At the SevenNet-0 (machine-learned potential) level, CaInSn [P63/mmc] shows an elastic constant C11 of 42.07 GPa, an elastic constant C12 of 44.17 GPa, an elastic constant C13 of 22.54 GPa, an elastic constant C33 of 44.16 GPa and an elastic constant C44 of 9.37 GPa.
At the PET-OMAD-S (machine-learned potential) level, Al3B5Sb5As3 [P3m1] (remark: without LO-TO splitting) shows a highest Γ-point phonon frequency of 632 1/cm.
At the HSE03 level, La2Hf2O5Se2 [I4/mmm] shows a calculated direct gap Eg,dir of 2.593 eV.
According to r2SCAN+SOC, C10H10I2N2Pd [C2/m] (remark: doubtful: it includes the strain energy of another functional's geometry) has a formation enthalpy of -0.12 eV atom⁻¹.
According to rev-vdW-DF2, CdB2C8N8 [P-3m1] has a calculated density of 1.832 g/cm^3, a mean nearest-neighbour (NN) spacing of 1.266 Å, a unit-cell edge length a of 7.780 Å, a c lattice constant of 5.916 Å and an average of the 6 shortest interatomic distances from the Cd site of 2.331 Å.
At the HSE level, ordered IrGa0.2Al0.8 [P4/mmm] (strained +4.5% in shear between [110] and [001]) shows a calculated bandgap energy of 0.00 eV.
At the optPBE-vdW level, Y6Ru4ZnCd [P4/mmm] shows a D(E) averaged from about 0.4 eV below to about 0.4 eV above EF of 0.642 states/eV per atom.
According to SOGGA, RuNiPtGa [F-43m] has a D(E) averaged from about 0.2 eV below to about 0.2 eV above EF of 1.437 states/eV per atom and an average vF of 1.685 10⁵ m/s.
At the r²SCAN level, Sr4GaSi3 [Pmm2] (uniaxial [001] strain of -0.5%) shows a unit-cell edge length a of 4.149 Å, a b-axis lattice constant of 4.796 Å, a c lattice constant of 11.45 Å, a calculated density of 3.675 g/cm^3, a mean nearest-neighbour (NN) spacing of 2.909 Å and a shortest Ga–neighbor distance in the first coordination shell of 2.550 Å.
At the MACE-MPA-0 (machine-learned potential) level, γ-Y2Si2O7 shows a formation enthalpy of -3.39 eV atom⁻¹.
According to r²SCAN, Mg4Co [Ibam] (remark: doubtful) has a formation enthalpy of 0.08 eV atom⁻¹.
According to vdW-DF-C09, ordered GaTe0.25Se0.75 [Cm] has a calculated direct gap Eg,dir of 0.791 eV.